First-principles data

When Cu2SiTe3 (Cmc21) (temperature: 300, mass of: Cu, mass: 107.9) is calculated with Boltzmann equation in r²SCAN+rVV10, with Cu's mass set to 107.9, the wave-like tunneling fraction of the lattice thermal conductivity at 300 K from the Boltzmann transport equation in r2SCAN with the mass of one element altered is 1.37 %, the four-phonon contribution to the total scattering rate of heat-carrying phonons at 300 K with one element's mass modified (BTE, r2SCAN) is 11.5 %, the mean free path above which phonons carry half of the heat at 300 K (Boltzmann transport equation, r²SCAN, altered mass for one element) is 198.5 nm, the BTE-calculated LTC along the a axis at 300 K using r2SCAN with one element assigned a different mass is 5.02 W/m-K, the κ_L along b at 300 K (r2SCAN, phonon BTE, modified mass for one element) is 4.82 W/m-K and the κ_L along c at 300 K (r2SCAN BTE, mass of one atomic species changed) is 5.21 W/m-K.